Computed values

According to rev-vdW-DF2//r²SCAN+rVV10, the reaction O-[C3H9Si]* + Ru(acac)3 → O-Ru(acac)2* + [C3H9Si]acac (Ru(acac)3 = tris(acetylacetonato)ruthenium) at a full inhibitor layer of (dimethylamino)trimethylsilane (bound by SiMe3(NMe2) + H* → SiC3H9* + C2H7N; 2.8 per nm²) on amorphous SiO2 surface bearing 4.1 OH groups per nm² (1.45 nm² surface unit cell) (remark: not checked against measurements; from a constrained structure, not a true saddle; one patch of a glass that a learned potential made; the slab has a lower form) has an apparent barrier (transition state vs. separated reactants) of 3.54 eV.
At the HSE06 on r²SCAN geometries level, an O atom (bonded to 1 In and 2 Ga; 3.27 Å from the defect) at an O vacancy (charge +2; the missing O was bonded to 1 In and 2 Ga; nearest metals In at 2.1 Å, Ga at 2.3 Å, Ga at 2.5 Å, Ga at 2.6 Å and Ga at 3.5 Å) in a-In–Ga–Zn–O with cation ratio In:Ga:Zn = 2:3:1 (remark: such values missed their lab check; a learned potential made the glass) shows a ¹⁷O C_Q of 3.09 MHz.
At the B2GP-PLYP-D3(BJ)//ωB97X-D3(BJ) level, gaseous Ru(dmae)2 (name: bis(2-dimethylaminoethoxo)ruthenium) (remark: not checked against measurements; a ground state's spin is unsure; spin-contaminated) shows an IE_ad of 5.70 eV.
According to binary-encounter-Bethe (BEB) theory on Hartree-Fock orbitals with an ωB97M-V threshold, gaseous GeCl2(PMe3) (name: dichloro(trimethylphosphine)germanium) (remark: not checked against measurements) has a total electron-impact ionization cross section at 70 eV of 21.8 Å², a total electron-impact ionization cross section at 100 eV of 20.7 Å², a total electron-impact ionization cross section at 200 eV of 15.9 Å², a total electron-impact ionization cross section at 500 eV of 9.03 Å² and a total electron-impact ionization cross section at 1000 eV of 5.40 Å².
At the HSE06 ΔSCF on r²SCAN+rVV10 geometries level, an F atom (in ClF, which has no bond to the surface; bonded to Cl) of reacted ClF3 (split into ClF (with no bond to the surface) and 2 × F (on Si)) on H-capped Si(111) with H bonded 1:1 to the top-layer Si atoms (surface coverage 0.87 nm⁻²) (remark: not checked against measurements; other products may be lower; less sure, as electrons probably drifted into a level that the hole pulls down; a charge-transfer final state, so the main line may lie higher) shows a F 1s core-electron binding energy (CEBE) shift referenced to the mean CEBE of the inequivalent F atoms attached to Cl in an isolated ClF3 molecule of -3.27 eV.
At the r²SCAN+rVV10 level, the etch step (*N)2SiF2 + HF(g) + NH3(g) → (*N)SiF3 + *NH + NH3(g) (HF breaking the Si-N back bond, with NH3 as the proton's relay; once the site has reacted with 1 HF; the site also has a dative bond to *NH2) on (0001) surface of β-Si3N4 terminated by OH (6.0 nm⁻²) and NH (6.0 nm⁻²) (1.50 nm² supercell) (remark: not checked against measurements; the surface is metastable, as it has a lower form) shows a ΣE(isolated products) − ΣE(isolated reactants) of -0.90 eV and a final-state energy relative to the separated reactants (products still adsorbed) of -1.54 eV.
At the B3LYP-D4/C-PCM level, the second transition state in the aqueous cleavage of the Si-Si bond of SiH(SiH3)2-SiH3 (a cluster model of silicon) by water (helped by ethylenediamine) (3 further explicit waters, etchant at 1 mol/L, associative path; at this point: Si-Si breaks and H transfer) shows a distance between the central Si and the leaving Si of 3.120 Å and a magnitude of the imaginary frequency ν‡ of 918 cm^-1.
According to rev-vdW-DF2, the decomposition of surface-bound CHC(O)CHO to surface-bound CHC(O)CO and hydrogen adatom on Cu(111) (remark: not checked against measurements) has a reaction energy at infinite separation of the adsorbed species of 0.59 eV.
According to LDA, Al:Hf0.5Zr0.5O2 in the antipolar Pbca phase, 18.8 cation% Al, with compensating V_O on 4.69% of O sites (0 GPa, Hf13Zr13Al6O61 quasirandom supercell, single configuration) (remark: not checked against measurements) has an energy referenced to the polar Pca21 structure of -7.5 meV per formula unit.
At the PBEsol + defect scattering theory level, O in an interstitial position (O_i) in W (Im-3m) (remark: spin-orbit coupling would change it) shows a residual resistivity per atomic percent in the dilute limit of 6.65 μΩ cm per at.%.
At the HSE06 level, the polar Pca2₁ phase of HfO2 with 12.5 cat.% Te (fully relaxed, one Hf28Te4O64 special quasirandom structure (SQS), single-domain, x_1 along the long axis and x_3 along P, with P referenced to fluorite) (remark: not checked against measurements; functionals disagree widely) shows an e33 of -0.56 C/m².
According to rev-vdW-DF2//r²SCAN+rVV10, a neutral In atom on Si's site in clean germanium-terminated silicon (001) surface, 2×1 (surface cell area 2.36 nm²) (remark: r2SCAN+rVV10 missed its lab check; includes a rearrangement of the surface; may include the trapping of the dopant's carrier) has a segregation energy from the ninth to the fourth atomic layer (under a dimer row), negative if favourable of -0.31 eV.